Simulation summary

When BaSrSnPbO<sub>6</sub> in #216 is calculated with MACE-MPA-0 (machine-learned potential), the highest zone-centre vibration of the computed cell is 709.1 cm⁻¹. We ran PET-OMat-S (machine-learned potential) on Hf<sub>5</sub>CP<sub>3</sub>N in #8 and found that its highest zone-centre vibration of the computed cell is 557.4 cm⁻¹ and its energy of mixing from Hf5CN4 and Hf5CP4 in the I4/m structure is 117.9 meV/atom.